Simulation summary

According to r2SCAN+rVV10, a shorted capacitor of tetragonal (P4mm) BaTiO3 (001) between Cr(001) electrodes (16 cation planes thick, ending in TiO2 below and BaO above, bcc Cr strained to fit the film, abrupt single-domain model, polarized away from the top interface, reached by spontaneous reversal from the opposite polarity, planes counted from the interface that the polarization points away from) (remark: not checked against measurements) has an out-of-plane polar cation–anion displacement in cation layer 1 of 0.61 Å, an out-of-plane polar cation–anion displacement in cation layer 2 of 0.27 Å, an out-of-plane polar cation–anion displacement in cation layer 3 of 0.22 Å, an out-of-plane polar cation–anion displacement in cation layer 4 of 0.20 Å, an out-of-plane polar cation–anion displacement in cation layer 5 of 0.16 Å and an out-of-plane polar cation–anion displacement in cation layer 6 of 0.17 Å.
At the r2SCAN+rVV10 level, the reaction Si-N + CH3OH → Si-OCH3 + H-N of one molecule with one Si-N bond in Si₂N₂O (amorphous) (product end of the path, representative 1.75 Å Si–N bond, Si with 1 O and 3 N, departing N with 3 Si at 87° and 134° to the bond) (remark: a learned potential made the glass; other bonds change too; the attacked bond doesn't fully break) shows a distance between the attacked Si and the leaving N of 1.99 Å, a Si···O separation of the attacked centre and the guest molecule's O of 1.71 Å, a d(O_molecule–H_transferred) of 2.50 Å and a distance between the leaving-group nitrogen and the transferring hydrogen of 1.04 Å.
According to ωB97M-V/C-PCM//B3LYP-D4, wet-chemical oxidation of the Si-Si bond in the silicon model cluster SiH₃-SiH₃ by aqueous H₂O₂ (reactants plus 2 explicit H2O, etchant conc. 1 M, multistep oxidative route) (remark: this method missed its lab check; the change with temperature is unreliable) has a log10 of the reaction rate per bond in 1/s from the Eyring equation at 80 °C with 1 M etchant of -7.2.
According to r2SCAN, a Ga atom (bonded to 4 O; 3.25 Å from the defect) at an O vacancy (charge +2; the missing O was bonded to 2 In and 2 Ga; nearest metals Ga at 2.3 Å, In at 2.4 Å, Ga at 2.4 Å, In at 2.4 Å and Ga at 3.3 Å) in amorphous In-Ga oxide (In:Ga = 1:2) (remark: not checked against measurements; a learned potential made the glass; without the cell's charged background, about 0.2 eV higher per unit of positive charge; with the core hole its sign may differ) has a Ga 1s binding energy shift in the initial-state approximation, relative to the Ga mean in the pristine film of 0.00 eV and an initial-state Ga 1s core-level binding energy shift relative to the same atom in the defect-free structure of 0.09 eV.
According to transition-state theory on rev-vdW-DF2//r2SCAN+rVV10, the reaction GaCH3(g) + H* → GaH(CH3)* (insertion in a surface bond) at a surface Si atom on H-covered Si(111) (1.15 nm² cell) (remark: not checked against measurements) has a log₁₀ of the rate of crossing the barrier from the gas, per free site, in s⁻¹, at p = 1 Torr and T = 400 °C of -0.9, a log₁₀ of the rate of crossing the barrier from the gas, per free site, in s⁻¹, at p = 1 Torr and T = 600 °C of -0.2, a log₁₀ of the rate of crossing the barrier from the gas, per free site, in s⁻¹, at p = 1 Torr and T = 800 °C of 0.3, a log₁₀ of the rate of crossing the barrier from the gas, per free site, in s⁻¹, at p = 1 Torr and T = 1000 °C of 0.6 and a log10 of the surface reaction rate constant in s⁻¹, starting from the adsorbed state, at 400 °C of 8.2.
At the r2SCAN with a full core hole level, an O atom (neighbours Ga at 2.01 Å (which has 6 O), In at 2.07 Å (6 O), In at 2.11 Å (6 O)) in amorphous In-Ga-O with In:Ga = 2:1 (pristine structure from quench run 3, 1 eV line broadening, absolute energy scale set by the measured peak of ZnO) (remark: such values missed their lab check; a learned potential made the glass) shows an O K-edge onset energy (σ = 0.25 Mb) of 531.18 eV, an O K-edge absorption centroid position in the 528–548 eV window of 538.44 eV, a position of the 1st of 2 absorption peaks at the O K edge of 533.4 eV and a hν at the 2nd of 2 O K-edge absorption maxima of 539.6 eV.
At the HSE06 level, interstitial H in amorphous In-Sn oxide (In:Sn = 5:1) (mean over samples, Fermi level at the conduction band minimum, against ½H2) (remark: a learned potential made the glass; the activation energy is too high, to judge by measurements on In-Ga-Zn oxides) shows a formation plus migration energy for long-range diffusion, from the lowest-energy site, charge state +1 of -0.38 eV.
According to HSE06 on r2SCAN geometries, an O atom (bonded to 2 Ga and 1 Zn; 3.49 Å from the defect) at interstitial H (charge -1; as H on metal; nearest metals Zn at 1.7 Å, Zn at 1.8 Å, Ga at 3.0 Å, Ga at 3.1 Å and Ga at 3.1 Å) in amorphous Ga-Zn-O with Ga:Zn = 1:1 (remark: such values missed their lab check; a learned potential made the glass; usually not the lowest form at this charge) has a C_Q(¹⁷O) of 5.50 MHz.
According to r2SCAN-D4//ωB97X-D3(BJ), gaseous AlH2(OSiH3) (name: dihydrido(siloxo)aluminium) (remark: not checked against measurements; this method's vertical and adiabatic electronic energies are in an impossible order, so at least one is poor) has a vertical ionisation energy (VIE) of 9.95 eV and an adiabatic ionization energy of 9.99 eV.
According to HSE06 on r2SCAN geometries, an O atom (bonded to 1 Ga and 3 Zn; 2.99 Å from the defect) at an O vacancy (charge +2; the missing O was bonded to 1 Ga and 2 Zn; nearest metals Zn at 2.2 Å, Zn at 2.3 Å, Ga at 2.7 Å, Ga at 3.1 Å and Zn at 3.3 Å) in amorphous Ga-Zn-O with Ga:Zn = 1:5 (remark: such values missed their lab check; a learned potential made the glass; includes a lasting rearrangement of the glass; the sign means little, as η is near 1) has a C_Q(¹⁷O) of 3.34 MHz.
At the r2SCAN+rVV10 level, a gain peak (mostly the antisymmetric C-H stretch of CH3 bonded to Sn) in the infrared difference spectrum (after less before, reacting groups only, field normal to the surface, 20 cm-1 line width) of the step O-SnMe3* + H2O → O-SnMe2(OH)* + CH4 (earlier: SnMe4 binds at O-H and loses Me as CH4) on amorphous InGaZnO4 with 6.9 OH per nm² (1.2 nm² cell) (remark: such values missed their lab check in r2SCAN+rVV10; one small patch, and a learned potential made the glass; the product may have lower forms) shows a harmonic vibrational wavenumber ν̃ of 3145 cm^-1.
At the r2SCAN+rVV10 level, a Mo atom (in Cl2MoO; bonded to O and 2 Cl, and to 4 Cu of the surface) of the adsorbed product of the step MoO2Cl2 → MoOCl2* + O* on adsorbate-free Cu(111) (surface coverage 1.14 nm⁻²) (remark: not fully relaxed in its magnetic state; the product may have lower forms) shows a bond length d(Mo-O) of 1.66 Å, a bond length d(Mo-Cl) of 2.32 Å, a distance from Mo to the nearest surface Cu atom of 2.39 Å, a length of the longest bond from molybdenum to surface copper of 3.12 Å and a vertical position with respect to the top non-H surface atom prior to adsorption of 2.2 Å.
At the RPBE//rev-vdW-DF2 level, the elementary step Rh(CH₂CHCH₂)(CO)₂* + O* ⟶ Rh(CH₂CHCH₂)(CO)* + CO₂* on O-precovered Rh(111) at 7.9 O per nm² (supercell area of 1.01 nm²) (remark: the layer rearranges into a higher form than its reference, and a lower one may exist; the search may have missed a lower arrangement of the layer) shows an ETS − EIS, with the reactants adsorbed separately as the initial state of 1.38 eV.
At the r2SCAN molecular dynamics level, the recoil ejection of As from the surface of bare GaAs(110) + 3.0 Cl/nm² (kick along the outward normal to the As atom, which has 2 As-Ga and 1 As-As bonds to the surface and lies 0.50 Å below the highest atom, 1.35 nm² cell at 0 K) (remark: not checked against measurements) shows an outward kinetic energy of escaped arsenic (estimated, 6.337 eV recoil) of 0.46 eV, an outward kinetic energy of escaped arsenic (estimated, 6.686 eV recoil) of 0.94 eV and an outward kinetic energy of escaped arsenic (estimated, 7.443 eV recoil) of 1.84 eV.
At the HSE06 on r2SCAN+rVV10 geometries level, antipolar orthorhombic (Pbca) ZrO₂ doped with 3.12 cat.% Be, charge-compensated by oxygen vacancies on 1.56% of the O sites (epitaxial constraint: polar phase (001), biaxial strain +2%, orientation of lowest energy for this phase, 1 SQS, Zr₃₁BeO₆₃) (remark: not checked against measurements) shows a calculated band-gap energy (counting any defect levels) of 5.29 eV.
At the r2SCAN level, an O atom (bonded to 1 In and 3 Zn at 1.85 to 2.18 Å) in amorphous phase of In-Ga-Zn-O with 1:3:6 cation stoichiometry (quenched sample no. 8, free of defects) (remark: such values missed their lab check; a learned potential made the glass) shows a C_Q(¹⁷O) of -1.59 MHz and a quadrupolar asymmetry parameter ηQ of 0.75.
At the PBEsol ΔSCF on HSE06 geometries level, an O atom (bonded to 2 Si at 1.62 to 1.64 Å with an angle of 150°; 2.0 Å from the defect's centre; at the Si0.5Ge0.5/SiO2 interface at the channel's lower face) at a Si dangling bond (backed by one Ge, one O and one Si) with added F (charge 0; 0.2 Å into the amorphous SiO2 from the Si0.5Ge0.5/SiO2 interface at the channel's lower face) in a stack of HfO₂/SiO₂/strained-Si₀.₅Ge₀.₅(001) stack (Si in-plane lattice parameter) (remark: atoms' shifts narrowly missed their lab check; one small model of the interface; the alloy is an ordered stand-in) shows a ΔEB(O 1s) relative to the same atom in the defect-free system of 0.13 eV, an O 1s initial-state shift referenced to the same atom without the defect of 0.10 eV and a final-state (screening) contribution to the O 1s binding energy shift relative to the same atom in the defect-free structure of 0.03 eV.
At the rev-vdW-DF2 level, Me-amd adsorbed on Al/Cu-terminated η2-CuAl(001) (axes b < c < a) (Me-amd: N,N'-dimethylacetamidinate) shows a net Bader charge of the adsorbate of -0.94 e, a ΔWF on adsorption, 1.23 nm² per adsorbate of -0.90 eV and a harmonic ν_max of the adsorbate of 3079 cm^-1.
At the r2SCAN ΔSCF on r2SCAN+rVV10 geometries level, an F atom (bonded to C, and to Al of the surface) of intact adsorbed CH3F on bare α-Al2O3(0001) (coverage 0.73 per nm²) (remark: not checked against measurements) shows an initial-state component of the F 1s binding energy shift with respect to F bound to C in gaseous CH₃F of 2.69 eV.
According to PW6B95-D3(BJ)//ωB97X-D3(BJ), the gas-phase proton-transfer reaction SiHCl(OH)₂ + H₂O → SiH(OH)₃ + HCl has an enthalpy of reaction at 298 K of -8.9 kJ/mol.
According to PBEsol on r2SCAN geometries, Sb diffusing by the vacancy mechanism in tantalum disilicide (TaSi₂) [P6₂22] (at a Si lattice site with a paired Si vacancy, rich limits bounded by the pure elements or by spontaneously forming vacancies, no competing compounds included) (remark: the same calculation in r2SCAN missed its lab check; diffusion in real samples may be far faster) has a diffusion activation energy at the equilibrium vacancy concentration under Ta-rich conditions of 2.00 eV and a diffusion activation energy at the equilibrium vacancy concentration under Si-rich conditions of 2.87 eV.
According to PBEsol, randomly placed Ti atoms on W sites in wolfram (W) [Im3̄m] (3.0 defects per 100 lattice sites) has a Fermi-level DOS per atom of 0.42 states/(eV atom).
According to rev-vdW-DF2, CH₃CHCH₂_ads → CH₂CHCH₂_ads + H_ads on aluminum-terminated Ni₂Al₃(101̄1) (remark: not checked against measurements) has a reaction energy for separately adsorbed reactants and products of -0.09 eV.
According to rev-vdW-DF2, SiH₃CH₃* on Si-terminated NbSi₂(101̄2) precovered by N(CH₃)₂* at 3.9 nm⁻² (supercell area of 1.53 nm²) (remark: this method missed its lab check on clean surfaces; an adsorbed state may be short-lived; it binds differently on the clean surface) has a shift in adsorption energy vs. the clean surface (positive if weaker) of 0.55 eV.
According to r2SCAN ΔSCF on r2SCAN+rVV10 geometries, an N atom (bonded to H, and to 2 Si and 2 Ti of the surface) of intact adsorbed NH on clean C54-TiSi₂(001) (surface coverage 0.64 nm⁻²) (remark: not checked against measurements; the thin slab distorts; the surface is metastable, as it has a lower form) has an EB(N 1s) + Φ(adsorbate-free surface) − EB(N 1s of N bonded to 3 H in gas-phase NH₃) of -3.08 eV, a nitrogen 1s chemical shift (initial-state part, relative to nitrogen bonded to 3 H in NH₃ vapour, after adding the work function of the surface without adsorbates) of 1.68 eV and a final-state (FS) term of the N 1s CLS (ref. N bound to 3 H in NH₃ gas, adsorbate-free surface WF added) of -4.76 eV.
According to ωB97M-V/SMD//B3LYP-D4, hydrolytic Nb–N bond scission by H2O in aqueous solution (oxidised niobium nitride surface modelled as a NbO(OH)₂-NHNbO(OH)₂ cluster) (hydrolysis pathway, in pure water, 3 extra water molecules treated explicitly) (remark: this method missed its lab check; the metal has fewer neighbors than in many solids, so may react far more easily than its film; the metal may hold too few waters; ωB97M-V's barriers on metals are below measured ones; forms with a further bridge, which can be much lower, were left out) has a gas-phase electronic contribution to the activation free energy at 25 °C of 9.5 kJ/mol, a contribution of implicit solvation to the free energy of activation at 25 °C of 29.3 kJ/mol, a zero-point component ΔE_ZPE of the Gibbs activation energy at 25 °C of -8.2 kJ/mol, a thermal enthalpy contribution to the Gibbs free energy of activation at 25 °C of 1.6 kJ/mol and an entropic contribution (−TΔS‡) to the Gibbs free energy of activation at 25 °C of -4.3 kJ/mol.
At the optB86b-vdW on r2SCAN geometries level, the Nbᵢ defect in hafnium mononitride (HfN) [Fm3̄m] (remark: not checked against measurements) shows an E_sol(Nb) vs. bulk Nb of 11.06 eV.
According to transition-state theory on r2SCAN+rVV10, the etch step NF3(g) → 2 F (each on 1 Ti) + NF (on 1 O), with the surface's Ti-O and Ti-O parted (NF3 breaking its N-F bond) on bare anatase TiO₂ (001) slab (1.28 nm² supercell) (remark: not checked against measurements; the surface is metastable, as it has a lower form) has a log10 of the rate per vacant site in s⁻¹ for barrier crossing from the gas phase, 1 Torr and 25 °C of 3.0, a log10 of the rate per vacant site in s⁻¹ for barrier crossing from the gas phase, 1 Torr and 250 °C of 2.2, a log10 of the rate per vacant site in s⁻¹ for barrier crossing from the gas phase, 1 Torr and 600 °C of 2.0, a log10 of the surface reaction rate constant in s⁻¹ at 25 °C, from the adsorbed state of 8.5, a log10 of the surface reaction rate constant in s⁻¹ at 250 °C, from the adsorbed state of 9.9 and a log10 of the surface reaction rate constant in s⁻¹ at 600 °C, from the adsorbed state of 10.7.
According to DD-r2SCAN, a nearest-neighbor v_O–N_O pair in c-indium sesquioxide (N↑ − N↓ equivalent to 1 μB at q = +2 and 0 μB at q = +1, higher-lying local minimum at q = +2) (remark: one charge is never the lowest (negative U); the host also self-traps holes; such barriers missed their lab check, and real ones can be far lower) has a hole capture barrier Eb (classical, CCD, initial charge state q = +1) of 0.12 eV and a Marcus barrier height for hole trapping at the defect with charge +1 of 0.03 eV.
According to PBEsol, randomly placed Ta atoms on Al sites in copper dialuminide (CuAl₂) [I4/mcm] (4% of Al sites, equivalent to 2.9 per 100 total lattice sites) has a closest Ta···Ta contact of 3.32 Å, a shortest Ta–Cu distance of 2.63 Å, a shortest Ta–Al distance of 2.63 Å, a closest Cu···Cu contact of 2.35 Å, a shortest Cu–Al distance of 2.43 Å and a closest Al···Al contact of 2.61 Å.
According to HSE06, Ag on Zn's site next to a vacancy of Zn in wurtzite ZnO [P63mc] (charge +1, spin 1, about C1 symmetry, nucleus: Ag with 4 O at 1.89 to 2.25 Å, part of the defect, 4.67 Å from the atom with the most spin) (remark: the ground state is unsure) has a Voronoi spin population of the atom of 0.006 electrons and a Nd↑ − Nd↓ in the atom's PAW sphere of 0.010 electrons.
According to LAK on r2SCAN+rVV10 geometries, 2H-WSe2 (P63/mmc) with O on 6.25% of the Se sites (2.0×10²¹ cm⁻³) (bulk layered crystal, periodic array of neutral dopants, at the undoped r2SCAN+rVV10 lattice, no spin-orbit coupling) (remark: not checked against measurements) has an energy shift on doping of the lowest component of the split conduction band minimum of -0.065 eV, a spectral weight carried by the lowest level arising from the conduction-band-edge splitting of 8 %, an E(2nd-lowest split CBM level, doped) − E_CBM(undoped) of 0.074 eV, a Bloch spectral weight of the next-to-lowest level of the split CB edge of 51 %, a change in energy on doping of the third-lowest component of the split conduction band edge of 0.154 eV and a third-lowest split CB-edge level spectral weight of 14 %.